Calculated properties

ωB97M-V/SMD//B3LYP-D4 run on the fourth transition state in the aqueous cleavage of the Si-N bond of Si(NH2)(OH)2-NH2 (a cluster model of silicon nitride) by water (helped by H3PO4), 3 further explicit waters, etchant at 1 mol/L, associative path; at this point: Si-N breaks finished: Si-N Wiberg bond order (bond to the leaving group) = 0.11, IAO net charge q(Si) of the central atom = 1.91 e, IAO charge on the leaving N = -0.85 e
LAK on r²SCAN geometries run on amorphous InGaZnO4 with a low mass density of 5.53 g cm⁻³, O atom (bonded to 3 Ga; 2.83 Å from the defect) at an O vacancy (charge 0; the missing O was bonded to 1 In, 1 Ga and 1 Zn; nearest metals Zn at 2.2 Å, In at 2.2 Å, Ga at 2.6 Å, Zn at 3.2 Å and Zn at 3.3 Å) (remark: such values missed their lab check; a learned potential made the glass; it may ionize in a larger cell; the sign means little, as η is near 1) finished: C_Q (e²qQ/h) of ¹⁷O = -3.35 MHz